- slab model of the orthorhombic Pca21 ZrO2 (001) surface (free-standing, 6 cation layers), 1×2 slab, polar c axis, OH⁻ and H⁺ adsorbed on the positive and negative faces respectively (2 each), 2 Nd-for-Zr substitution and 1 O vacancy, counts per 53 Å² cell, dopants mid-slab: LDA on r2SCAN+rVV10 geometries (remark: not checked against measurements; includes a rearrangement of a face) solution energy (taking up hexagonal Nd2O3 and giving off monoclinic ZrO2) -0.113 eV per Nd